Calculated properties

Q: What does DD-r²SCAN give for Mo(i) in monoclinic HfO2 in P2_1/c, #14 (net spin 1 μB at charge +3 and 2 μB at charge +2, in a metastable form at charge +3)?
A: The transition level above valence band (+3/+2) is 2.93 eV and the transition level below conduction band (+3/+2) is 3.65 eV.